{"compound": "Ta4W4CuRu", "space_group": "Cmmm, No. 65", "method": "r2SCAN+D3(BJ)-ATM", "DOS near E_F (about ±0.4 eV) [states/eV per atom]": 0.572}
{"compound": "Sr4ZrPb3O12", "space_group": "P-1", "method": "PBEsol", "static ε_r": 25.4}
{"compound": "Cs2Rb2BeAsP", "space_group": "R3m", "system": "+2.25% biaxial strain in the (0001) plane", "method": "PBEsol", "remark": "doubtful", "⟨ε_∞⟩": 4.918, "static refractive index n(0) averaged over directions": 2.218}
{"compound": "HfS2", "space_group": "C2/m, No. 12", "expt.": "HfS2 (P-3m1): band gap 1.9 eV", "method": "PBEsol", "computed bandgap [eV]": 0.88}